DFT results

When an O atom (bonded to 2 In, 1 Ga and 1 Zn; 3.51 Å from the defect) at an O vacancy (charge +2; the missing O was bonded to 1 Ga and 3 Zn; nearest metals Zn at 2.1 Å, Zn at 2.4 Å, Ga at 2.5 Å, Ga at 2.9 Å and Zn at 3.2 Å) in In-Ga-Zn oxide (amorphous, 1:3:6 metal atomic ratio) is calculated with r2SCAN meta-GGA (remark: not checked against measurements; a learned potential made the glass; the structure isn't a minimum in HSE06; includes a lasting rearrangement of the glass; without the cell's charged background, about 0.2 eV higher per unit of positive charge; with the core hole its sign may differ), the initial-state O 1s core-level shift (CLS) from the mean O binding energy in the defect-free film is -0.09 eV and the O 1s binding energy shift in the initial-state approximation, relative to the same atom without the defect is -0.08 eV.
We ran r2SCAN meta-GGA on an O atom (bonded to 2 In and 2 Zn; 2.67 Å from the defect) at interstitial H (charge -1; as H on metal; nearest metals Zn at 1.7 Å, In at 2.0 Å, In at 2.8 Å, In at 3.0 Å and Zn at 3.1 Å) in In-Ga-Zn oxide (amorphous, 5:1:6 metal atomic ratio) (remark: not checked against measurements; a learned potential made the glass; usually not the lowest form at this charge; without the cell's charged background, about 0.2 eV higher per unit of positive charge; with the core hole its sign may differ) and found that its initial-state O 1s core-level shift (CLS) from the mean O binding energy in the defect-free film is 0.71 eV and its O 1s binding energy shift in the initial-state approximation, relative to the same atom without the defect is 0.02 eV.